First-principles data

formula, symmetry, method, K0 [GPa]
pyrochlore Lu2V2O7, -, r2SCAN meta-GGA, 219
Hg2In8SnSe3S13, "R3m, no. 160", r2SCAN meta-GGA, 61
FeHfTe, "F-43m, no. 216", r2SCAN meta-GGA, 155
AuPO4 (gold(III) phosphate), "P4/n, no. 85", r²SCAN+D4, 35
Pt8GaAlGe6, "Pm, no. 6", r2SCAN meta-GGA, 164
Na2MgAl2SiO4(PO4)2, "I41/acd, no. 142", r2SCAN meta-GGA, 151
SnTaS4, "P3m1, no. 156", r2SCAN meta-GGA, 32
Rh3Au2Al4, "I4/mmm, no. 139", r2SCAN meta-GGA, 178
CuInHfS4, P4122, r²SCAN+rVV10, 88
Cu2AlS3, "Cc, no. 9", r2SCAN meta-GGA, 87
MgCl2·2H2O, "C2/m, no. 12", r²SCAN+rVV10, 28
SnGe5, P-1, r²SCAN+rVV10, 66